HSE06 ΔSCF on r2SCAN+rVV10 geometries predicts that a C atom (in C12H10Co2O6; bonded to O, C and 2 Co) of reacted dicobalt hexacarbonyl tert-butylacetylene (rearranged) on hydroxylated (-111) face of monoclinic-phase ZrO2 bearing 4.5 bridging OH groups per square nanometer (surface concentration Γ = 0.75 nm⁻²) (remark: its lab check passed, but had no case like this; other products may be lower) has a core-level C 1s binding energy (from the vacuum level of the adsorbate-free surface, calibrated to one measured line) of 291.25 eV.
HISS gives an undercoordinated Si site (one dangling bond, three bonds to Si) occupied by B instead of Si near the interface between a film of Al2O3 and its Si(001) substrate (interface 1 (Al2O3 on the upper Si(001) face), 0.9 Å into the Si) (remark: one site in one model; not checked against measurements) a passivation reaction energy (negative if exothermic) exchanging atoms with α-rhombohedral B and Si (Fermi level at mid-gap of Si) of 0.37 eV.
LDA gives perovskite CaTiO3 with 1 Pb for Ca in 8 formula units (stress-free, space group Pm, pseudocubic axes a ≤ b ≤ c) (remark: not checked against measurements; the perovskite cell's tilts and polarity may come from its cation order; includes local shifts around the defects) a mean polar displacement of Ti along a of 0.000 Å, a mean polar displacement of Ti along b of 0.018 Å and a mean polar displacement of Ti along c of 0.031 Å.
harmonic transition-state theory on r2SCAN+rVV10//rev-vdW-DF2 gives the reaction Ni(CH2CHCH2)(Cp)* → Ni(Cp)* + CH2CHCH2* on Ni/Si-terminated NiSi(111) precovered with 2.6 H per nm² (supercell area of 1.16 nm²) (remark: the same calculation in rev-vdW-DF2 missed its lab check on clean surfaces' barriers; the barrier may be too high, as the path starts above the reactants' lowest state; the layer rearranges into a higher form than its reference, and a lower one may exist; may be too fast, as any rise to the separated fragments isn't counted) a log10 of the reaction probability per collision from the gas (300 °C, if the layer doesn't block it) of -0.7.
rev-vdW-DF2 predicts that the reaction Al(CH3)2Cl* → Al(CH3)Cl* + CH3* on Al-terminated RuAl(100) precovered with 3.1 (Cp) per nm² (supercell area of 1.61 nm²) (remark: this method missed its lab check on clean surfaces' barriers; the saddle has no imaginary mode on a rigid slab; any barrier to entering the layer is left out) has an energy of the transition state relative to the gas-phase reactant of 0.37 eV.
r2SCAN ΔSCF on r2SCAN+rVV10 geometries gives a Cl atom (bonded to 2 Cu of the surface) of the adsorbed product of the step MoCl5 → MoCl4* + Cl* on bare Cu(110) slab (surface concentration Γ = 0.93 nm⁻²) (remark: its lab check passed, but had no case like this; the product may have lower forms) a core-level Cl 2p3/2 binding energy (from the Fermi level, calibrated to one measured line) of 198.02 eV.
r²SCAN predicts that SiC in F-43m, #216 (sheared along [1-10] on (110), cell otherwise free to relax) has a true shear stress (at 1.4% shear strain) of 1.97 GPa, a true shear stress (at 3.5% shear strain) of 4.89 GPa, a true shear stress (at 7% shear strain) of 9.64 GPa, a true shear stress (at 10.5% shear strain) of 14.1 GPa, a true shear stress (at 14% shear strain) of 18.2 GPa and a true shear stress (at 17.5% shear strain) of 22.1 GPa.
RPBE on rescaled r2SCAN geometries gives one helium atom introduced into the amorphous Ti37Al27C36 structure (mean over cells, most stable site half filled in equilibrium with ideal He gas) (remark: not checked against measurements; a site's energy may be too low, if the glass itself settled; a cell of the glass isn't fully settled; a most stable site has a host atom moved to another place, and a lower one may have been missed; a learned potential made the glass) a log10 of the gas pressure in bar (25 °C) of 32.7, a log10 of the gas pressure in bar (100 °C) of 27.4 and a log10 of the gas pressure in bar (400 °C) of 17.9.
r²SCAN gives an O atom (bonded to 1 In and 2 Zn; 1.98 Å from the defect) at interstitial H (charge +1; as a hydroxyl; nearest metals Zn at 2.5 Å, In at 2.6 Å, In at 2.7 Å, In at 2.9 Å and In at 3.1 Å) in amorphous In-Zn oxide (In:Zn = 5:1) (remark: not checked against measurements; a learned potential made the glass; without the cell's charged background, about 0.2 eV higher per unit of positive charge; with the core hole its sign may differ) an initial-state O 1s binding-energy shift (relative to its element's mean in the defect-free film) of -0.32 eV and an initial-state O 1s binding-energy shift (relative to the same atom without the defect) of -0.02 eV.
HSE predicts that a nearest-neighbor H_{i}–Ti_{Al} pair in wurtzite AlN (charge -2, spin 1, about Cs symmetry, nucleus: Al with 4 N at 1.80 to 1.91 Å, 3.15 Å from the atom with the most spin, mean of 2 alike) (remark: the isotropic part lacks core polarization) has an isotropic ²⁷Al hyperfine coupling a of 13.4 MHz and an axial ²⁷Al hyperfine coupling b (A∥ = a + 2b) of 0.76 MHz.
ωB97M-V without VV10//ωB97X-D3(BJ) predicts that gaseous SeMe(OtBu) (name: (tert-butoxo)(methyl)selenium) (remark: not checked against measurements) has a mean static electronic polarizability of 14.4 Å³.
r2SCAN+rVV10 gives the reaction F* + H* → HF(g) (recombinative desorption) at the two atoms of one dimer (Si-F and Si-H) on otherwise unpassivated Si(001)-(2×1) (2.36 nm² supercell) a zero-point correction to the reaction energy (to the separated products) of -0.04 eV.
r2SCAN ΔSCF gives a nearest-neighbor W_{Hf}–Sr_{Hf} pair in monoclinic HfO2 in P2_1/c, #14 (charge 0, atom: W with 7 O at 1.83 to 2.25 Å, part of the defect) (remark: such values missed their lab check, which had only other elements) a core-level W 4f binding-energy shift (relative to W on Hf's site at charge +2) of -0.57 eV, an initial-state part of the W 4f shift (relative to W on Hf's site at charge +2) of -0.63 eV and a final-state (screening) part of the W 4f shift (relative to W on Hf's site at charge +2) of 0.06 eV.
r²SCAN predicts that an O atom (bonded to 3 Ga; to 2 Ga without the defect; 2.45 Å from the defect) at interstitial H (charge -1; as H on metal; nearest metals Ga at 1.6 Å, Ga at 2.3 Å, Ga at 2.4 Å, Ga at 2.9 Å and In at 3.2 Å) in amorphous indium gallium oxide with an atomic In:Ga ratio of 1:5 (remark: such values missed their lab check; a learned potential made the glass; usually not the lowest form at this charge) has a quadrupole coupling C_Q of ¹⁷O of 6.10 MHz and a field-gradient asymmetry η of 0.81.
r2SCAN on r2SCAN+rVV10 geometries predicts that the reaction Ge-Ge + NH3 → Ge-NH2 + H-Ge of one molecule with one Ge-Ge bond in amorphous GeSe (at one 2.5 Å bond picked for a low transition state, with the attacked Ge bonded to 4 Ge, and the leaving Ge to 3 Se and 1 Ge at angles of 92°, 93° and 148° to the bond) (remark: the same calculation in r2SCAN+rVV10 missed its lab check on reaction energies; a learned potential made the glass; other bonds change too) has a reaction energy (from the free gas and the empty glass, negative if favourable) of 0.72 eV.
r²SCAN predicts that an O atom (bonded to 3 In and 1 Ga; 3.33 Å from the defect) at an O vacancy holding two H (charge +2; as one H on metal and a hydroxyl; the missing O was bonded to 3 Ga; nearest metals Ga at 1.9 Å, Ga at 2.0 Å, Ga at 2.4 Å, In at 3.3 Å and Ga at 3.3 Å) in amorphous indium gallium oxide with an atomic In:Ga ratio of 1:1 (remark: not checked against measurements; a learned potential made the glass; without the cell's charged background, about 0.2 eV higher per unit of positive charge; with the core hole its sign may differ) has an initial-state O 1s binding-energy shift (relative to its element's mean in the defect-free film) of 0.75 eV and an initial-state O 1s binding-energy shift (relative to the same atom without the defect) of 0.11 eV.
ωB97M-V/SMD//B3LYP-D4 gives the aqueous cleavage of the B-O bond of BF2-OSi(OH)3 (a cluster model of borosilicate glass) by HO2⁻ (keeping its O-O bond) (3 further explicit waters, etchant at 1 mol/L, associative path) (remark: this method missed its lab check) an electronic energy of the reactant complex relative to the separated reactants of -89.6 kJ/mol, an electronic energy of the first intermediate relative to the separated reactants (adduct) of -190.6 kJ/mol, an electronic energy of the second transition state relative to the separated reactants (H transfer) of -111.6 kJ/mol, an electronic energy of the second intermediate relative to the separated reactants (adduct) of -121.8 kJ/mol and an electronic energy of the product complex relative to the separated reactants of -180.3 kJ/mol.
r2SCAN+rVV10 with HSE06 band edges predicts that Na_{Hf} in 1T-HfS2 (under the most favourable growth conditions for the dopant, Δμ_Na = -2.39 eV and Δμ_Hf = -5.1 eV relative to the elemental phases) (remark: not checked against measurements) has a formation energy with Fermi level at valence band top (charge +1) of 3.40 eV, a formation energy with Fermi level at valence band top (charge -1) of 4.34 eV, a formation energy with Fermi level at valence band top (charge -3) of 5.08 eV and a formation energy with Fermi level in mid gap of 2.30 eV.
RPBE//rev-vdW-DF2 gives O2 on the (10-15) face of ruthenium precovered by N,N′-dimethylacetamidinate at 2.4 per nm² (1.69 nm² cell, Me-amd: N,N'-dimethylacetamidinate) (remark: the same calculation in rev-vdW-DF2 missed its lab check on clean surfaces; an adsorbed state may be short-lived; it may split as it lands) an adsorption energy (negative if bound) of -0.79 eV.
LAK on r2SCAN geometries predicts that a Ga atom (neighbours O at 1.87, 1.92, 1.96 and 2.08 Å; H at 1.61 Å; nearest metal Zn at 2.86 Å; 1.61 Å from the defect) at an O vacancy with one H 2.5 Å away (charge -1; as H on metal; the missing O was bonded to 2 Ga and 2 Zn; the metals nearest to the vacant site are Zn at 1.6 Å, Ga at 2.1 Å, Ga at 2.2 Å, Zn at 2.4 Å and Ga at 3.6 Å) in amorphous gallium zinc oxide with an atomic Ga:Zn ratio of 2:1 (remark: such values missed their lab check; a learned potential made the glass; metals trap two of the electrons) has a quadrupole coupling C_Q of ⁷¹Ga of -21.7 MHz and a field-gradient asymmetry η of 0.76.
G0W0@ωB97X-D3(BJ)//ωB97X-D3(BJ) predicts that gaseous AsH2(tBu) (name: (tert-butyl)arsine) has a binding energy of occupied level 1 (counted from the highest, with levels of like energy grouped) of 9.2 eV, a binding energy of occupied level 2 (counted from the highest, with levels of like energy grouped) of 10.8 eV, a binding energy of occupied level 3 (counted from the highest, with levels of like energy grouped) of 12.0 eV, a binding energy of occupied level 4 (counted from the highest, with levels of like energy grouped) of 12.5 eV, a binding energy of occupied level 5 (counted from the highest, with levels of like energy grouped) of 13.3 eV and a binding energy of occupied level 6 (counted from the highest, with levels of like energy grouped) of 14.0 eV.
G0W0@ωB97X-D3(BJ)//ωB97X-D3(BJ) predicts that gaseous SiN (name: silicon mononitride) (remark: not checked against measurements) has a binding energy of occupied level 1 (counted from the highest, with levels of like energy grouped) of 10.3 eV, a binding energy of occupied level 2 (counted from the highest, with levels of like energy grouped) of 10.9 eV, a binding energy of occupied level 3 (counted from the highest, with levels of like energy grouped) of 11.9 eV, a binding energy of occupied level 4 (counted from the highest, with levels of like energy grouped) of 13.6 eV, a binding energy of occupied level 5 (counted from the highest, with levels of like energy grouped) of 14.7 eV and a binding energy of occupied level 6 (counted from the highest, with levels of like energy grouped) of 23.2 eV.
optB88-vdW//rev-vdW-DF2 gives the reaction Ti(HCl)(NH2)CpCl* → Ti(NH2)CpCl* + HCl* on N/Ti-terminated TiN(100) (remark: the same calculation in rev-vdW-DF2 missed its lab check; close to its periodic image, so may depend on the cell's size; a reactant or product has no intact minimum) an activation barrier from the adsorbed reactant of 0.10 eV.
RPBE on r2SCAN geometries gives molybdenum diffusing by the vacancy mechanism in Au in Fm-3m, #225 (replacing gold, with a gold-site vacancy as its partner) (remark: the same calculation in r2SCAN missed its lab check on differences between solutes) an activation energy of diffusion with equilibrium vacancies of 1.46 eV and an activation energy of diffusion at a fixed vacancy concentration of 1.17 eV.